Calculated properties

In-Ga-O in the amorphous phase (In:Ga at. ratio 1:2), O vacancy holding one H (charge 0; as H on metal; the missing O was bonded to 4 In; nearest metals In at 2.0 Å, In at 2.3 Å, In at 2.4 Å, Ga at 3.4 Å and Ga at 3.6 Å) / HSE06 (remark: not checked against measurements; a learned potential made the glass; it may ionize in a larger cell) / energy relative to the mean of the two neighbouring charge states (positive if this form is never stable) 1.44 eV